Compound; Space group; Case; Theory; Remark; Result
Si4O5N2 layer on Si(001); -; Si dangling bond (backed by three Si, a centre of the Pb family) near the interface, 0.9 Å into the Si from interface 1, total charge -1, reaction: Si-H → bare Si + H in a nearby bond; HSE; "one path at one site in one model; an end point may not be fully relaxed; more than one step, with one saddle converged; the path dips below its end; the products have a lower arrangement; this method missed its lab check"; E_a,rev 0.38 eV
fluorinated monoclinic HfO2(-111), with 18.3 F per nm²; -; "reaction Hf* + F* + Zn(C2H5)2(g) → Hf(C2H5)* + ZnF(C2H5)(g) at a top Hf atom (originally bonded to 6 F; already out on the surface, 6.3 Å from its lattice site), in a rebuilt form of the surface, 1.31 nm² cell"; ωB97M-V//r2SCAN+rVV10; "not checked against measurements; the surface has many rebuilt forms, and lower ones may exist; the surface is metastable, as it has a lower form"; ΔE of ligand uptake 1.06 eV
Ge(100)-(2×1) with every dimer capped by one OH and one H, the OH groups aligned on one side of the row; -; "O atom (in CHO; bonded to C, and to Ge of the surface) of reacted CO (turned into CHO2 (with OH from the slab, on Ge)), 0.78 nm⁻² coverage"; r2SCAN ΔSCF on r2SCAN+rVV10 geometries; other products may be lower; O 1s binding energy (referenced to the vacuum level of the adsorbate-free surface, calibrated to one measured line) 537.12 eV
rupture of the Hf–N linkage of Hf(OH)3-NH2, a molecular model of the oxidised hafnium nitride surface, by the F⁻ anion in aqueous medium; -; 3 added explicit waters, c(etchant) = 1 mol/L, via initial addition of the new group to the metal; PBE0-D3(BJ)/SMD//B3LYP-D4; "this method missed its lab check; includes the metal's uptake of water; the metal may hold too few waters"; "Gibbs free energy of the reactant complex relative to the separated reactants at 25 °C -84.3 kJ mol⁻¹; ΔG of TS1 for Hf-F bond formation at 25 °C with respect to the separate reactants -51.5 kJ mol⁻¹; G(intermediate) − G(separated reactants) at 25 °C (bond intact, new non-aqua ligand on the metal) -118.8 kJ mol⁻¹; relative free energy of TS2 at 25 °C (Hf-N cleavage, separated reactants taken as zero) -76.8 kJ mol⁻¹; G_rel of the product complex (25 °C, reference: infinitely separated reactants) -102.9 kJ mol⁻¹"
crystalline MgF2; P42/mnm; etch reaction MgF2(s) + 2 Hacnac(g) → Mg(acnac)2(g) + 2 HF(g) (acnac = 4-iminopent-2-en-2-olate); rev-vdW-DF2//r2SCAN+rVV10; only r2SCAN+rVV10 has a lab check's verdict; overall reaction energy per atom removed 3.07 eV
palladium adatom on osmium (0001); -; -; transition-state theory on RPBE with r2SCAN+rVV10's prefactor; the same calculation in r2SCAN+rVV10 missed its lab check on barriers; "Γ_hop per path in the easiest direction at 25 °C 2.5e+09 s⁻¹; Γ_hop per path in the easiest direction at 100 °C 9.8e+09 s⁻¹; Γ_hop per path in the easiest direction at 250 °C 4.6e+10 s⁻¹"
solid C10H20ClN2Sb (SMILES CC(C)(C)[N]1C=C[N](C(C)(C)C)[Sb]1[Cl]); -; molecular crystal, space group Pbca, Z = 8; rev-vdW-DF2; the crystal's bond lengths may be wrong, to judge by measurements; "d_avg(Sb–Cl) 2.758 Å; d_avg(Sb–N) 2.042 Å; intermolecular d_min(Sb···Cl) 3.75 Å; intermolecular d_min(Sb···H) 3.32 Å; intermolecular d_min(Cl···H) 2.76 Å"
c-elemental silicon; -; Pt_Si-O_i complex, global-minimum configuration found for each charge state; HSE; -; "V_rel (q = 0) 9.6 Å³; min. slope of formation energy vs. (001) biaxial tensile strain across orientational variants of the defect, charge 0 -143 meV/%; biaxial strain coefficient of the defect formation energy ((001) plane, tensile positive), highest value over all orientations, charge state 0 63 meV/%; dE_f/dε for uniaxial stress ∥ [110] (ε > 0 in tension, q = 0, min. over orientations) -146 meV/%; strain derivative of the defect formation energy for uniaxial stress along [110] (tensile strain positive), charge state 0, maximum over defect orientations 85 meV/%"
ScAl; Pm-3m; Cd on Al's site; r²SCAN; not checked against measurements; heat of solution of cadmium (references: bulk Cd and bulk Al) 0.33 eV
Na adatom/4H-SiC(0001):H (one H on each outermost Si); -; -; rev-vdW-DF2; the same calculation in r2SCAN+rVV10 missed its lab check on barriers; lowest hopping diffusion barrier 0.025 eV
diamond (carbon); -; B_C-Mg_C complex, charge +1, spin 1, about C3v symmetry, nucleus: C with 4 C at 1.48 to 1.55 Å, 1.48 Å from the atom with the most spin, mean of 3 alike; r2SCAN on HSE06 geometries; in a test radical the isotropic part was over 25% off the all-electron value; "A_iso(¹³C) -7.12 MHz; anisotropic ¹³C HFC A_aniso (A∥ = A_iso + 2A_aniso) 0.98 MHz"
short-circuited RuO2(100)/Hf0.5Zr0.5O2(001)/RuO2(100) capacitor with a polar Pca2_1 film and O-terminated electrodes; -; 8 cation planes thick, ordered alloy, rutile RuO2 strained to fit the film, abrupt single-domain model, polarization counted from cubic fluorite, with 1/2 O removed and 1/2 N added for each outermost cation at its top interface, at the top electrode; PBEsol with a finer k-mesh on r2SCAN+rVV10 geometries; "the same calculation in r2SCAN+rVV10 missed its lab check; an electrode reconstructed; sensitive to spin; includes any change in the interface's bonding"; change in electron barrier height on polarisation reversal (pointing away from the electrode minus towards it) 0.87 eV
W(110) with one threefold-site O atom per two top-layer W atoms (2×1 periodicity); -; "O atom (in O2Ru; bonded to Ru, and to 2 W of the surface) of reacted RuO4 (split into O2Ru (on W) and 2 × O (on W)), 0.88 nm⁻² coverage"; r2SCAN+rVV10; other products may be lower; "length of the O–Ru bond 1.96 Å; minimum O–W bond distance to the substrate 2.04 Å; maximum O–W bond distance to the substrate 2.15 Å; z coordinate relative to the highest non-hydrogen atom of the slab without adsorbate 0.5 Å"
gas-phase dissociation GaCl2(NEtMe) → GaCl(NEtMe) + Cl; -; -; CCSD(T)//ωB97X-D3(BJ); not checked against measurements; bond cleavage energy at 0 K 4.38 eV
I–H bond scission in adsorbed HI on Mo(321) with an I precoverage of 6.3 × 10^14 cm⁻²; -; in-plane cell area 1.11 nm²; harmonic transition-state theory on r2SCAN+rVV10//rev-vdW-DF2; "the same calculation in rev-vdW-DF2 missed its lab check on clean surfaces' barriers; any barrier to entering the layer is left out"; log10(reaction probability per collision from the gas) at 300 °C, site blocking by the layer ignored 0.0
BN; F-43m; C on N's site next to Mg on B's site, charge -1, spin 1/2, about C3v symmetry; PBEsol on HSE06 geometries; -; "spin population summed over all B atoms 0.06 electrons; spin population summed over all C atoms 0.58 electrons; spin population summed over all Mg atoms 0.09 electrons; spin population summed over all N atoms 0.28 electrons"